According to r²SCAN+rVV10, C16H20S2Si2 (P21/c) has a DOS effective mass md* of the conduction band of 3.3 m0, a CB effective density of states at room temperature of 1.5e+20 per cm³, a splitting between the lowest and second-lowest conduction bands of 0.08 eV, a hole effective mass of 16 m0, a valence band DOS mass of 13 m0 and an effective density of states at the valence band edge at room temperature of 1.2e+21 per cm³.
At the r2SCAN meta-GGA level, CeHPo (P-6m2) shows a DOS effective mass md* of the conduction band of 6.3 m0, a CB effective density of states at room temperature of 4e+20 per cm³, a ΔE to next CB (same spin) of 0.00 eV, a hole effective mass of 10 m0, a valence band DOS mass of 8.3 m0 and an effective density of states at the valence band edge at room temperature of 6e+20 per cm³.
According to r2SCAN meta-GGA, layered lithium trititanate has a DOS effective mass md* of the conduction band of 5.2 m0, a CB effective density of states at room temperature of 3e+20 per cm³, a splitting between the lowest and second-lowest conduction bands of 0.01 eV, a hole effective mass of 7.3 m0, a valence band DOS mass of 11 m0 and an effective density of states at the valence band edge at room temperature of 9e+20 per cm³.
According to r²SCAN+rVV10, Ba4SiI4 (C2/m) has a DOS effective mass md* of the conduction band of 0.61 m0, a CB effective density of states at room temperature of 1.2e+19 per cm³, a splitting between the lowest and second-lowest conduction bands of 0.71 eV, a hole effective mass of 2.1 m0, a valence band DOS mass of 5.0 m0 and an effective density of states at the valence band edge at room temperature of 2.8e+20 per cm³.
At the r2SCAN meta-GGA level, GdBa2O3Br (P4/nmm) shows a DOS effective mass md* of the conduction band of 0.94 m0, a CB effective density of states at room temperature of 2.3e+19 per cm³, a ΔE to next CB (same spin) of 0.35 eV, a hole effective mass of 2.1 m0, a valence band DOS mass of 4.3 m0 and an effective density of states at the valence band edge at room temperature of 2.2e+20 per cm³.
At the r²SCAN+rVV10 level, NbTl2OCl5 (I4mm) shows a DOS effective mass md* of the conduction band of 2.0 m0, a CB effective density of states at room temperature of 7e+19 per cm³, a splitting between the lowest and second-lowest conduction bands of 1.43 eV, a hole effective mass of 2.4 m0, a valence band DOS mass of 3.8 m0 and an effective density of states at the valence band edge at room temperature of 1.8e+20 per cm³.
At the r²SCAN+rVV10 level, Tb2K3SbTe6 (C2/m) shows a DOS effective mass md* of the conduction band of 3.0 m0, a CB effective density of states at room temperature of 1.3e+20 per cm³, a splitting between the lowest and second-lowest conduction bands of 0.04 eV, a hole effective mass of 1.3 m0, a valence band DOS mass of 4.9 m0 and an effective density of states at the valence band edge at room temperature of 2.7e+20 per cm³.
According to r²SCAN+rVV10, Lu2CI2 (R-3m) has a DOS effective mass md* of the conduction band of 1.9 m0, a CB effective density of states at room temperature of 6.4e+19 per cm³, a splitting between the lowest and second-lowest conduction bands of 2.87 eV, a hole effective mass of 0.59 m0, a valence band DOS mass of 1.3 m0 and an effective density of states at the valence band edge at room temperature of 3.6e+19 per cm³.
At the r2SCAN meta-GGA level, AuCuNa4As2 (C2/m) shows a DOS effective mass md* of the conduction band of 0.52 m0, a CB effective density of states at room temperature of 9.4e+18 per cm³, a splitting between the lowest and second-lowest conduction bands of 0.07 eV, a hole effective mass of 0.36 m0, a valence band DOS mass of 2.0 m0 and an effective density of states at the valence band edge at room temperature of 7.4e+19 per cm³.
According to r2SCAN meta-GGA, Y4CuO7 (C2/m) has a DOS effective mass md* of the conduction band of 9.5 m0, a CB effective density of states at room temperature of 7.3e+20 per cm³, a ΔE to next CB (same spin) of 2.08 eV, a hole effective mass of 0.95 m0, a valence band DOS mass of 5.3 m0 and an effective density of states at the valence band edge at room temperature of 3.1e+20 per cm³.
At the r2SCAN meta-GGA level, PdLi2Se2 (Cmc21) shows a DOS effective mass md* of the conduction band of 1.0 m0, a CB effective density of states at room temperature of 2.7e+19 per cm³, a splitting between the lowest and second-lowest conduction bands of 0.68 eV, a hole effective mass of 1.1 m0, a valence band DOS mass of 1.2 m0 and an effective density of states at the valence band edge at room temperature of 3.3e+19 per cm³.
According to r²SCAN+U, Fr2TlFeF6 (Fm-3m) has a DOS effective mass md* of the conduction band of 43 m0, a CB effective density of states at room temperature of 7.2e+21 per cm³, a ΔE to next CB (same spin) of 0.00 eV, a hole effective mass of 1.3 m0, a valence band DOS mass of 2.5 m0 and an effective density of states at the valence band edge at room temperature of 1e+20 per cm³.